Calculated properties

WC predicts that ScGaSe2Te in Imm2 has a volume of 25.3 Å³ per atom.
SOGGA predicts that CsNaO$_2$Cl in Cm, monoclinic has a volume of 22.4 Å³ per atom.
PBEsol gives RbAsF4 in C2 a volume of 18.9 Å³ per atom.
r2SCAN+D3(BJ) gives Si2Sb2TeSe5 in P1 a volume of 27.4 Å³ per atom.